DFT (PBEsol) gives monoclinic wolframite NbScO4 (-2% axial strain in the [001] direction) a V/N of 11.4 A^3/atom.
MACE-MPA-0+D3(BJ) (machine-learned potential) predicts that ScAcTeO6 in P312 (-1% axial strain in the [0001] direction) has a V/N of 14.6 A^3/atom.
DFT (PBEsol) predicts that Ga4MgP4S in R3m has a V/N of 20.6 A^3/atom.
DFT-LDA predicts that SrPb3O4 in Pm-3m has a V/N of 16.8 A^3/atom.
DFT-LDA predicts that ZnCuNiMg in F-43m (5 GPa) has a V/N of 12.0 A^3/atom.
optB88-vdW gives P2S3 in Pnma a V/N of 20.8 A^3/atom.
HSE06+D3(BJ) predicts that HfSnSe2Te2 in P-3m1 (-1.2% uniaxial strain along [0001]) has a V/N of 26.1 A^3/atom.
DFT (PBEsol) gives ordered NaSn0.5Ge0.5Cl3 in R3 a V/N of 27.6 A^3/atom.